First-principles data

| Crystal | Symmetry | System | Functional | E_pot(t = 3.72 fs) − E_pot(perfect crystal) [eV] | E_pot(t = 5.62 fs) − E_pot(perfect crystal) [eV] | E_pot(t = 7.56 fs) − E_pot(perfect crystal) [eV] | E_pot(t = 10.59 fs) − E_pot(perfect crystal) [eV] | E_pot(t = 15.88 fs) − E_pot(perfect crystal) [eV] | E_pot(t = 24.41 fs) − E_pot(perfect crystal) [eV] |
|---|---|---|---|---|---|---|---|---|---|
| AlSb | #216 | Al primary knock-on atom (PKA), bonded to 4 Sb, 144-atom cell at 0 K, kicked along [-1 0.15 0.55], 46° from pointing at a bonded neighbour, on a line that passes 1.2 Å from the Sb atom 5.0 Å ahead, one trajectory after a recoil of 20.6 eV | r2SCAN molecular dynamics | 0.75 | 1.60 | 2.65 | 4.14 | 4.62 | 4.92 |